crystal & space group & theory & result \\
\hline
monoclinic Cs$_2$TeS$_3$ & P2$_1$/c & r2SCAN+rVV10 & density 3.74 g/cm³ \\
monoclinic Y$_8$As$_3$S$_4$ & C2/m & r²SCAN & nearest neighbours (Y–S) 2.77 Å; nearest neighbours (Y–As) 2.81 Å \\
monoclinic calcium cobalt carbide (CaCoC) & P2$_1$/c & r²SCAN & computed band gap 0.0 eV \\
tetragonal Ti-Pd-Ag compound TiPdAg & P4/nmm & r²SCAN & volume 16 Å³/atom \\
Zr2Co2Pt & P4/mbm & r²SCAN & resistivity times mean free path along worst axis 14.5 ×10⁻¹⁶ Ω m²; spin polarisation of current 13 % \\
Y2ScInO & P4/mmm & r²SCAN & shear modulus 53.7 GPa; Young's modulus 135 GPa; Poisson ratio 0.25; density 5.75 g/cm³; hydrostatic bulk modulus 90.2 GPa; universal anisotropy index 0.25 \\
BaAu2Ga & Pnma & r²SCAN & electrons per atom (filled shells, Ba 5p) 6.0; band centre from the Fermi level (filled shells, Ba 5p) -13.95 eV; electrons per atom (filled shells, Au 5d) 9.7; band centre from the Fermi level (filled shells, Au 5d) -4.73 eV; electrons per atom (filled shells, Ga 4s) 1.5; band centre from the Fermi level (filled shells, Ga 4s) -6.33 eV \\
rhombohedral lead mercury bromide (PbHgBr$_2$) & R$\bar{3}$m & r2SCAN+rVV10 & electron effective mass 0.38 m_e \\
monoclinic Y$_4$Bi$_2$AsP & P2/m & r2SCAN+rVV10 & interband ε2 (0.5 eV) 4.1; interband ε2 (0.75 eV) 9.6; interband ε2 (1 eV) 10; interband ε2 (1.25 eV) 13; interband ε2 (1.5 eV) 12; interband ε2 (2 eV) 9.1 \\
monoclinic Sn$_2$OF$_2$ & C2/m & HSE06 & computed least direct gap 3.37 eV; computed band gap with spin-orbit coupling 3.11 eV; computed least direct gap with spin-orbit coupling 3.35 eV \\
orthorhombic Mg-Co-In compound MgCoIn$_2$ & Imm2 & r²SCAN & largest spin moment within a sphere 1.17 μB \\
rhombohedral potassium strontium indium iodide (K$_3$SrIn$_3$I$_8$) & R$\bar{3}$m & r2SCAN+rVV10 & volume 45 Å³/atom \\